First-principles data

When Mo2Pt3 (P3m1) (at 12 GPa) is calculated with DFT (PBEsol), the density of states within about 0.2 eV of the Fermi level is 0.823 states/eV per atom.